1. Hf4ZrS5Se5 (Cm): MACE-MPA-0+D3(BJ) (machine-learned potential) formation enthalpy -1.53 eV atom⁻¹